Calculated properties

Q: What does r²SCAN+U give for Mn3Si2O(PO4)6 (space group R-3c)?
A: The largest local moment is 2.55 Bohr magnetons, the magnetic polarization J is 0.00 T and the E(lowest non-FM order) − E(FM) is -7 meV per magnetic atom.

Q: What does r²SCAN+rVV10 give for CuAlCOCl4 (space group P-1)?
A: The separation between the STH level and the top of the valence band is 2.11 eV and the EST (hole) is 0.80 eV.

Q: What does r²SCAN+rVV10 give for Li2CaMg2HfN4 (space group P-3m1)?
A: The volume is 11.3 Å3/atom.

Task: estimate the r²SCAN+U result for Sr3Fe2TiO9 (space group P4/mmm).
Answer: net spin moment 0.53 μ_B/atom

Q: What does HSE give for Ba3TiO5 (space group P3121)?
A: The net spin moment is 0.00 μ_B/atom.

Task: estimate the a learned potential, on slabs that it relaxed and DFT didn't result for ZnGa2SnAs4 (space group I-42m).
Answer: area-weighted surface energy of the Wulff shape (MLIP-relaxed slabs, no DFT relaxation) 0.86 J/m², fractional contribution of the dominant facet family to the Wulff surface area, using MLFF-relaxed rather than DFT-relaxed slabs 51 %, flatness of the equilibrium crystal shape from slabs relaxed with a machine-learning potential rather than DFT 1.02, Wulff shape elongation (MLIP-relaxed slabs, no DFT relaxation) 1 and Wulff particle sphericity Ψ (surface slabs relaxed by a machine-learning force field, not DFT) 0.93

Q: What does r²SCAN give for Ti5Pt2B8 (space group Pmmm)?
A: The ΔHf is -1.05 eV per atom.

Q: What does the study of doping limits (r²SCAN, against HSE06's band edges) give for MgGa2Te4 (space group I-4)?
A: The EF − EV at the p-type doping limit is 0.67 eV, the n-type pinning energy below the CBM is 0.68 eV and the minimum of the electron and hole doping limits is 0.67 eV.

Task: estimate the r²SCAN result for Rh3Pt4As8P6(100) (space group P21/c) (slab: large).
Answer: E_ads(H) from r2SCAN -0.44 eV

Task: estimate the r²SCAN+rVV10 result for BaLa2Te4 (space group I-42d).
Answer: ρ 6.40 g/cm³, energy relative to the most stable decomposition products -9 meV atom⁻¹ and cohesive energy (E_coh) 4.92 eV per atom

Task: estimate the GGA-PBEsol result for Cr3Ir2Au2 (space group I4/mmm).
Answer: rigidity modulus 94 GPa and Young's modulus (Y) 245 GPa

Q: What does r²SCAN+U give for Ba7Fe8PdAs16O44 (space group Pm)?
A: The volume is 16.1 Å3/atom.

Task: estimate the r²SCAN result for CuAu4 (space group R-3m).
Answer: volume 16.5 Å3/atom

Q: What does r²SCAN give for LaSmO2I2 (space group Pmma) (remark: 4f moments left out)?
A: The net spin moment is 0.00 μ_B/atom.

Task: estimate the r²SCAN result for the helium interstitial in hafnon (hafnium silicate).
Answer: binding energy of a single interstitial He atom -1.80 eV, relaxation volume of one He interstitial 2.4 Å³ and change in total magnetic moment of the cell on adding one He atom 0.00 Bohr magnetons

Task: estimate the r²SCAN+rVV10 result for KCu3Ge4Si3S12 (space group P-43n).
Answer: ρ 3.43 g/cm³, energy relative to the most stable decomposition products -3 meV atom⁻¹ and cohesive energy (E_coh) 4.14 eV per atom